GGA-PBE predicts that PdRuF8 (Imm2) has a density ρ of 4.13 g cm⁻³, an energy above the convex hull of competing phases of 67 meV per atom and a cohesive energy of the solid of 3.44 eV atom⁻¹.
r2SCAN+rVV10 gives tetragonal GdTe2O5Cl (I4/mmm) a volume of 14 Å^3/atom.
RPBE against the same mixture predicts that cubic BiAgLi2 (F-43m) (compare: mixture) has an E_RPBE(compound) − E_RPBE(competing-phase mixture) of 1 meV per atom.
r²SCAN predicts that orthorhombic RhTaSi (Pnma) has a density ρ of 11.92 g cm⁻³, an energy above the convex hull of competing phases of -150 meV per atom, a cohesive energy of the solid of 6.91 eV atom⁻¹ and a total DOS at the Fermi energy of 0.17 per eV per atom.
r2SCAN+rVV10 predicts that monoclinic BiK2Br6 (P2_1/c) has a net spin moment of 0.0 Bohr magnetons per atom.
r2SCAN+U predicts that monoclinic RuFeSr2O6 (C2/m) has a density ρ of 5.89 g cm⁻³ and an energy above the convex hull of competing phases of -60 meV per atom.
r²SCAN gives HfRu11 (P-62m) an incompressibility of 302 GPa.
r²SCAN gives orthorhombic Cu4Sc3Si2B2 (Immm) a net spin moment of 0.0 Bohr magnetons per atom.
r²SCAN predicts that Ba2RhNbO6 (P4/mmm) has a heat of formation of -2.6 eV atom⁻¹.
r²SCAN gives Li5Mg3MoO8F (P1) a volume of 9 Å^3/atom.
r²SCAN predicts that trigonal Zr3Sc3Li7S13 (P3m1) has a volume of 18 Å^3/atom.
r²SCAN gives tetragonal ZrSmSb (I4/mmm) (remark: 4f moments left out) a maximum local magnetic moment of 0.10 μB, a Js of 0.05 T, a magnitude of the spin polarisation P at the Fermi energy of 28 % and an E(lowest non-FM order) − E(FM) of 5 meV per magnetic atom.
r²SCAN predicts that tetragonal PtMn6Ge (I422) has a net spin moment of 0.0 Bohr magnetons per atom.
r²SCAN gives tetragonal Ti2LaKO6 (P4/mmm) a density ρ of 5.15 g cm⁻³ and a cohesive energy of the solid of 6.47 eV atom⁻¹.
r²SCAN gives trigonal MgLi2S2 (P3m1) a net spin moment of 0.0 Bohr magnetons per atom.
r²SCAN gives orthorhombic FeYB4 (Cmmm) (non-spin-polarized) a rigidity modulus of 202 GPa and an elastic modulus (E) of 466 GPa.